Computed values

## CrMnAl<sub>2</sub> [P4/mmm]
HSEsol results
net magnetization: 1.8 μ_B/atom

## VCrP<sub>8</sub> [C2], on the lattice of TiCrP8
MS-PBEl results
net magnetization: 0.2 μ_B/atom

## CoMn [P4/mmm]
r2SCAN+SOC results
net magnetization: 0.5 μ_B/atom

## Cr<sub>3</sub>Pb<sub>3</sub>STe<sub>5</sub> [Cm]
TASK results
net magnetization: 1.0 μ_B/atom